Q: What does PBE give for Zn2MgSe3 in P3m1, No. 156?
A: The conduction-band effective mass is 0.13 m_0.

Q: What does rev-vdW-DF2 give for MoWO4 in P-3m1, No. 164?
A: The conduction-band effective mass is 0.65 m_0.

Task: estimate the GLLB-SC result for a 2D slab of Ga2AlIn3Se6 (biaxial strain ε∥ = +1.2%).
Answer: conduction-band effective mass 0.21 m_0

Q: What does PBEsol give for cubic BaTiO3 in Pm-3m?
A: The conduction-band effective mass is 0.56 m_0.
Experiment gives BaTiO3 (P4mm) an electron mass of 6.5 m_e (n-type).

Task: estimate the LDA result for B3P2As in I-4m2, No. 119.
Answer: conduction-band effective mass 0.33 m_0

Task: estimate the WC result for cubic perovskite cesium magnesium fluoride (-3% [111] uniaxial strain).
Answer: conduction-band effective mass 0.43 m_0

Q: What does PBEsol give for RbSO2F in P21/m (+2% biaxial strain in the (001) plane) (remark: doubtful)?
A: The conduction-band effective mass is 1.92 m_0.

Task: estimate the LDA result for ZrCdO2Br2 in P4mm, No. 99.
Answer: conduction-band effective mass 0.37 m_0

Task: estimate the PBEsol result for Al3SbAs2 in I-4m2 (remark: doubtful).
Answer: conduction-band effective mass 0.33 m_0

Q: What does PBEsol give for TiSnBa2O6 in Fm-3m, No. 225 (-1% [110] uniaxial strain) (remark: doubtful)?
A: The conduction-band effective mass is 0.48 m_0.

Q: What does r2SCAN+D3(BJ) give for GaBN2 in Pmm2, No. 25?
A: The conduction-band effective mass is 0.47 m_0.

Q: What does GLLB-SC give for Ge4SSe3 in Pm, No. 6 (-1% [001] uniaxial strain)?
A: The conduction-band effective mass is 0.25 m_0.

Task: estimate the PBE+D3 result for SiGeS4 in P21, No. 4.
Answer: conduction-band effective mass 1.26 m_0

Q: What does PBE+D3(BJ) give for Ga5P2As3 in R3m, No. 160?
A: The conduction-band effective mass is 0.07 m_0.

Q: What does r2SCAN give for MgPbS2 in P3m1, No. 156?
A: The conduction-band effective mass is 0.52 m_0.

Q: What does PBE give for SnCSi2O8 in C2, No. 5?
A: The conduction-band effective mass is 0.68 m_0.